First-principles data

| Crystal | Symmetry | Functional | Real part of the relative permittivity at 633 nm | Imaginary permittivity ε″ at 633 nm |
|---|---|---|---|---|
| CeRu4B4 | I41/acd | r²SCAN | 5.3 | 32 |
| TiNbC | P3m1, #156 | r²SCAN | 5.6 | 22 |
| Hf3ZrSi2 | Fmm2 | r²SCAN | 4.8 | 18 |
| Pd3In2Se2 | R-3m, #166 | r²SCAN | 2.0 | 12 |